Task: estimate the r2SCAN result for the potassium bismuth protactinium oxide K$_{3}$Bi$_{2}$PaO$_{9}$ [P$\bar{3}$m1].
Answer: splitting of the top two valence bands 0.00 eV

Task: estimate the r2SCAN result for the sodium lithium zirconium selenide NaLiZrSe$_{3}$ [P2$_{1}$/m].
Answer: splitting of the top two valence bands 0.09 eV